Simulation summary

When In2AlSb3 (space group I-4m2) is calculated with DFT (PBEsol), the heat of formation is -0.08 eV/atom.

We ran PBE+D3(BJ) on Ga4 S1 Se2 Te1 (space group P3m1) and found that its heat of formation is -0.50 eV/atom.